Relaxed structures from a DFT study of the aqueous cleavage of the Si-O bond of Si(CH2CH2CF3)(OH)2-OSiH3 (a cluster model of a low-k film or a silane's monolayer) by H3PO4; 3 further explicit waters

They can include metastable forms and fragments. Learned potentials proposed many of the starting structures.

The reactants' complex (3 C, 3 F, 18 H, 10 O, 1 P and 2 Si atoms, singlet), relaxed in B3LYP-D4 in a continuum of water:
37
pbc="F F F"
O -1.525 -0.18 0.779
Si -1.59 0.551 -0.687
O -0.401 1.715 -0.626
C -1.297 -0.596 -2.109
C 0.046 -1.331 -2.013
C 0.332 -2.221 -3.195
F 0.376 -1.542 -4.368
F 1.528 -2.848 -3.074
F -0.595 -3.196 -3.358
O -3.053 1.24 -0.831
Si -4.233 2.178 -0.156
O 0.934 -0.635 1.691
P 1.609 0.626 2.143
O 0.877 1.323 3.337
O 1.737 1.659 0.955
O 3.052 0.458 2.691
O -1.693 1.415 3.064
O 4.601 -0.999 1.289
O 2.526 -2.501 0.433
H -0.63 -0.472 1.109
H -0.224 2.252 -1.415
H -2.131 -1.316 -2.149
H -1.346 0 -3.036
H 0.088 -1.977 -1.123
H 0.89 -0.627 -1.946
H -3.645 3.063 0.878
H -4.845 2.991 -1.232
H -5.257 1.303 0.46
H -1.807 0.859 2.259
H -0.139 1.395 3.248
H 2.355 -2.501 -0.521
H -2.008 2.297 2.808
H 0.944 1.696 0.343
H 5.014 -0.511 0.559
H 3.935 -1.604 0.866
H 3.707 -0.097 2.113
H 1.871 -1.869 0.813

The products' complex (3 C, 3 F, 18 H, 10 O, 1 P and 2 Si atoms, singlet), relaxed in B3LYP-D4 in a continuum of water:
37
pbc="F F F"
O -0.79 1.233 1.336
Si 0.699 1.296 0.704
O 1.818 1.878 1.771
C 0.669 2.22 -0.893
C -0.153 1.514 -1.98
C -0.161 2.25 -3.295
F 1.079 2.412 -3.819
F -0.887 1.594 -4.234
F -0.696 3.493 -3.2
O -2.106 -1.9 -0.32
Si -3.377 -0.858 -0.12
O 2.528 -2.035 1.618
P 1.286 -1.752 0.726
O 1.612 -2.495 -0.605
O -0.018 -2.161 1.332
O 1.307 -0.218 0.392
O 3.355 -0.067 3.016
O -0.316 -2.418 -2.304
O -1.202 -0.592 3.237
H -0.997 0.617 2.095
H 1.648 2.709 2.243
H 0.268 3.229 -0.696
H 1.713 2.351 -1.222
H 0.238 0.507 -2.19
H -1.205 1.401 -1.681
H -3.103 0.459 -0.745
H -3.673 -0.668 1.321
H -4.543 -1.473 -0.799
H 2.881 -1.255 2.196
H 0.857 -2.503 -1.304
H -1.381 -1.956 0.359
H 4.3 0.102 2.874
H 2.887 0.713 2.635
H -1.084 -2.237 -1.707
H -0.503 -3.276 -2.716
H -0.807 -1.292 2.666
H -2.141 -0.822 3.308

An intermediate (3 C, 3 F, 18 H, 10 O, 1 P and 2 Si atoms, singlet), relaxed in B3LYP-D4 in a continuum of water:
37
pbc="F F F"
O -1.066 0.923 -1.323
Si 0.435 0.86 -0.544
O 0.967 2.186 0.379
C 1.321 -0.787 -0.322
C 0.446 -1.987 -0.702
C 1.103 -3.318 -0.434
F 2.272 -3.478 -1.102
F 1.39 -3.509 0.878
F 0.312 -4.358 -0.802
O 1.272 1.432 -1.956
Si 2.265 0.953 -3.15
O -1.1 2.638 2.017
P -1.156 1.062 2.25
O -0.615 0.392 0.997
O -0.202 0.744 3.47
O -2.545 0.677 2.661
O 2.246 1.446 2.769
O -4.232 -0.277 1.103
O -3.065 -0.799 -1.029
H -0.98 1.186 -2.251
H 1.499 2.805 -0.143
H 1.616 -0.864 0.735
H 2.249 -0.807 -0.913
H -0.497 -1.992 -0.137
H 0.19 -1.977 -1.773
H 1.819 -0.334 -3.751
H 3.659 0.767 -2.664
H 2.279 1.988 -4.216
H -0.323 2.845 1.438
H -4.914 0.393 0.92
H 0.767 0.959 3.285
H 2.84 0.695 2.618
H 1.981 1.749 1.871
H -3.522 0.149 1.759
H -2.294 -0.17 -1.129
H -2.676 -1.687 -0.991
H -3.738 -0.505 0.184

An intermediate (3 C, 3 F, 18 H, 10 O, 1 P and 2 Si atoms, singlet), relaxed in B3LYP-D4 in a continuum of water:
37
pbc="F F F"
O 1.11 2.822 -1.504
Si 0.211 0.942 -1.052
O 1.725 0.365 -1.436
C -0.314 1.634 0.609
C -0.207 0.749 1.858
C 1.178 0.657 2.439
F 1.213 -0.145 3.529
F 1.659 1.865 2.847
F 2.095 0.168 1.574
O -0.777 1.349 -2.303
Si -2.052 0.647 -3.079
O 0.698 -2.524 0.464
P 0.019 -2.147 -0.901
O -0.442 -0.668 -0.816
O 1.213 -2.192 -1.939
O -1.076 -3.069 -1.298
O 2.793 3.593 0.415
O -2.783 -3.885 0.687
O -0.914 -2.97 2.429
H 1.729 3.168 -0.799
H 2.377 0.992 -1.78
H 0.132 2.617 0.805
H -1.39 1.829 0.452
H -0.84 1.146 2.666
H -0.535 -0.28 1.661
H -1.635 -0.606 -3.752
H -2.527 1.617 -4.093
H -3.15 0.353 -2.127
H 0.071 -2.658 1.259
H 2.54 3.136 1.234
H 1.7 -1.327 -1.932
H 0.467 3.526 -1.684
H 3.693 3.28 0.227
H -2.853 -4.852 0.673
H -2.212 -3.654 -0.087
H -1.685 -3.322 1.91
H -1.231 -2.154 2.846

An intermediate (3 C, 3 F, 18 H, 10 O, 1 P and 2 Si atoms, singlet), relaxed in B3LYP-D4 in a continuum of water:
37
pbc="F F F"
O -1.438 0.516 -1.886
Si -1.115 -0.043 -0.358
O -2.35 -0.361 0.716
C 0.568 -0.754 0.031
C 1.564 -0.549 -1.116
C 2.943 -1.074 -0.807
F 3.804 -0.883 -1.835
F 3.509 -0.472 0.274
F 2.955 -2.403 -0.542
O -1.602 -1.818 -1.27
Si -2.198 -2.001 -2.836
O -0.074 1.504 2.695
P -1.03 2.241 1.684
O -0.839 3.713 1.644
O -2.48 1.862 2.196
O -0.856 1.576 0.292
O 1.805 4.369 1.172
O -1.224 -4 0.081
O 2.421 1.893 2.132
H -1.447 1.479 -1.986
H -2.848 -1.185 0.612
H 0.938 -0.256 0.938
H 0.477 -1.825 0.263
H 1.688 0.517 -1.36
H 1.237 -1.06 -2.034
H -3.454 -1.241 -2.997
H -2.471 -3.452 -2.973
H -1.188 -1.593 -3.832
H 0.921 1.609 2.489
H -1.445 -2.663 -0.73
H -2.736 0.972 1.842
H 0.841 4.25 1.35
H 2.086 5.09 1.755
H -0.29 -4.091 0.331
H -1.707 -3.989 0.923
H 2.334 2.801 1.74
H 2.701 1.318 1.403

A reactant or product on its own (3 C, 3 F, 8 H, 6 O, 1 P and 1 Si atoms, singlet), relaxed in B3LYP-D4 in a continuum of water:
22
pbc="F F F"
O 2.705 1.51 2.643
P 1.373 1.167 2.127
O 0.847 -0.272 2.535
O 0.29 2.221 2.593
O 1.272 1.089 0.565
Si 0.096 1.26 -0.612
O 0.576 2.367 -1.702
O -1.175 1.749 0.31
C -0.152 -0.331 -1.505
C -0.494 -1.513 -0.592
C -0.718 -2.798 -1.35
F -1.013 -3.827 -0.519
F 0.368 -3.183 -2.063
F -1.742 -2.718 -2.235
H 0.881 -0.469 3.488
H -0.531 2.199 2.047
H 0.726 3.29 -1.444
H -2.027 2.001 -0.078
H 0.768 -0.534 -2.079
H -0.954 -0.164 -2.244
H 0.314 -1.714 0.127
H -1.412 -1.329 -0.014
